Calculated properties

When GaSi<sub>2</sub>Sb in P-42<sub>1</sub>m is calculated with r2SCAN+rVV10, the D<sub>calc</sub> is 4.30 g cm⁻³, the formation energy with respect to competing phases is 72 meV per atom, the energy of cohesion is 3.90 eV/atom and the DOS at E<sub>F</sub> is 0.02 per eV per atom.

When PtO<sub>2</sub>(NO<sub>2</sub>)(NO<sub>3</sub>) in P4<sub>2</sub> is calculated with r2SCAN+rVV10, the volume per atom is 13.1 Å³ per atom.

When GaNbMoO7 in Pna21 is calculated with r2SCAN+rVV10, the D<sub>calc</sub> is 5.45 g cm⁻³, the formation energy with respect to competing phases is 64 meV per atom and the energy of cohesion is 5.92 eV/atom.

We ran r²SCAN on CsTi<sub>3</sub>Bi<sub>5</sub> in P6/mmm and found that its volume per atom is 31.6 Å³ per atom.